Calculated properties

tetragonal H$_{4}$Pb$_{2}$CuO$_{4}$BrCl (space group P4mm, no. 99)
functional: SevenNet-0 (machine-learned potential)
ΔH$_{f}$: -1.04 eV per atom